According to HSE06@PBE, Cd₃ZnTe₃Se (space group No. 38) has a calculated band gap of 1.34 eV.
At the revPBE level, Ag₂InGaS₄ (space group No. 82) shows a calculated widest gap near the Fermi level of 0.699 eV and a calculated gap between filled and empty levels of 0.699 eV.
According to r2SCAN+rVV10, CGe₄Si₇ (space group No. 8) has a density of states within about 0.4 eV of the Fermi level of 0.076 states/eV per atom.
At the GGA-PBEsol level, a neutral Ga-on-B antisite (GaB) (site 2 of 2) in AlGaB₂P₄ (space group No. 156) (32-atom supercell, referenced to the pure elements) shows a formation energy of -0.48 eV.
According to PBE+D3(BJ), a neutral Se vacancy defect (VSe) (site 3 of 3) in ordered PtS₀.₅Se₁.₅ (space group No. 6) (calculated in a cell of 24 atoms) (remark: doubtful: the average over energy may be far from the value at the Fermi level itself, and can even change the other way) has a density of states within about 0.4 eV of the Fermi level of 0.299 states/eV per atom.
At the RPBE level, In2BAs3 (space group Imm2) shows a calculated band gap of 0.00 eV.
At the SevenNet-l3i5+D3(BJ) (machine-learned potential) level, the (11-20) surface of ordered Ga₀.₅Al₀.₅P (space group No. 160) (3.9 Å slab) shows a surface energy of 0.94 J/m².
According to GGA-PBEsol, the (001) surface of rock salt PbTe (space group No. 225) (6.4 Å slab) has a mean distance to the nearest neighbour of 2.993 Å, a distance between the film's outermost nuclei of 3.332 Å and a shortest distance between two atoms of 2.993 Å.
At the r²SCAN level, Rb2PtCl4 (space group P4/mmm) shows a lattice constant a of 7.182 Å and a lattice constant c of 4.396 Å.
According to PBE+U, Co substituting for Cr in O3-type NaCrS2 (space group R-3m) (1 in 7) has a net spin moment of the cell of 20 μB and a largest spin moment on one atom of 3.206 μB.
According to revPBE+D3(BJ), the (11-20) surface of ordered Cd₀.₅Zn₀.₅Se (space group No. 160) (8.4 Å slab) has an ionization energy of 5.62 eV.
According to GGA-PBE, Li substituting for Cu (site 1 of 2) in BaSr3Cu2O6 (space group C2) (25% Li) has a density of states within about 0.4 eV of the Fermi level of 0.129 states/eV per atom.
According to GGA-PBEsol, the (010) surface of HfTaSi (space group Pnma) (7.2 Å film) has a density of states within about 0.2 eV of the Fermi level of 0.786 states/eV per atom.
According to GGA-PBE, a neutral Cd-on-Te antisite (site 2 of 4) in CdSnTe2 (space group P2/m) (24-atom cell) has a density of states within about 0.4 eV of the Fermi level of 0.285 states/eV per atom.
According to GGA-PBEsol, the (100) surface of NbCo₂SbS₂ (space group No. 31) (7.2 Å slab) has a mean distance to the nearest neighbour of 2.246 Å, a distance between the film's outermost nuclei of 6.405 Å and a shortest distance between two atoms of 2.114 Å.
At the r²SCAN level, a Bi dopant on a Sn site (BiSn) in SnSi₅ (space group No. 10) (1 in every 4 substituted) shows a calculated gap between filled and empty levels of 0.000 eV.